DFT results

DFT-HSE06 predicts that the (001) surface of 6-MnP4 (P-terminated, with P and Mn beneath, from the bulk band edges) has an electron affinity of 4.23 eV.
DFT-HSE06 predicts that the (101) surface of LaAsTe (space group Pnma, #62) (LaTe-terminated, with Te beneath, from the bulk band edges) has an electron affinity of 3.71 eV.
DFT-HSE06 predicts that the (10-14) surface of Bi5Ga3Cl12 (space group R-3c) (ending in Cl over Ga, Cl, Cl, BiCl, Cl, Cl and Bi, from the bulk band edges) has an electron affinity of 5.04 eV.
DFT-HSE06 predicts that the (100) surface of Mg3NF3 (space group Pm-3m) (ending in Mg2NF over MgF2, from the bulk band edges) has an electron affinity of 0.40 eV.
r²SCAN+rVV10 predicts that the (100) surface of GaAl3Sb4 (space group P-43m) (ending in half a plane of GaAl over 2 Sb, from the bulk band edges) has an electron affinity of 4.07 eV.
r²SCAN+rVV10 gives the (11-20) surface of rhombohedral CsGeCl3 (space group R3m, #160) (Cl-terminated, with CsGeCl beneath, from the bulk band edges) an electron affinity of 3.14 eV.
DFT-HSE06 gives the (001) surface of BaLa2Te4 (space group Cmcm, #63) (BaTe-terminated, with Te beneath, from the bulk band edges) an electron affinity of 3.98 eV.
DFT-HSE06 predicts that the (11-1) surface of BaAg2GeSeS3 (space group P1, #1) (Ag-terminated, with 2 S beneath, from the bulk band edges) has an electron affinity of 3.63 eV.
DFT-r2SCAN predicts that the (20-1) surface of Li2SeO4·H2O (space group P2_1, #4) (terminated by 2 H (out of O2H2), with O (out of O2H2), O, LiO, LiSe, H2O (out of O2H2), 2 O, 2 O (out of O2H2) and LiSe beneath, from the bulk band edges) has an electron affinity of 2.52 eV.
r²SCAN+rVV10 predicts that the (2-10) surface of ZnIn3AsTe4 (space group P1, #1) (Te-terminated, with ZnIn3AsTe3 beneath, from the bulk band edges) has an electron affinity of 4.36 eV.
DFT-HSE06 gives the (110) surface of KBi2CuS4 (space group Cmc2_1, #36) (S-terminated, with Bi beneath, from the bulk band edges) an electron affinity of 3.44 eV.
DFT-HSE06 gives the (110) surface of rocksalt YN (terminated by a half layer of YN, with YN beneath, from the bulk band edges) an electron affinity of 2.64 eV.
DFT-r2SCAN predicts that the (201) surface of Zn2HfO4 (space group C2/m, #12) (terminated by a half layer of O, with a half layer of Hf, a half layer of O and Zn beneath, from the bulk band edges) has an electron affinity of 2.67 eV.
DFT-HSE06 predicts that the (010) surface of Sr2MnZrS5 (space group Cmc2_1, #36) (terminated by a half layer of S, with MnS beneath, from the bulk band edges) has an electron affinity of 5.00 eV.
DFT-r2SCAN gives the (100) surface of double perovskite Ba2MgMoO6 (terminated by a half layer of Ba, with O beneath, from the bulk band edges) an electron affinity of 1.76 eV.
DFT-HSE06 gives the (010) surface of Sr2PbO4 (space group Pbam, #55) (O-terminated, with Pb beneath, from the bulk band edges) an electron affinity of 4.47 eV.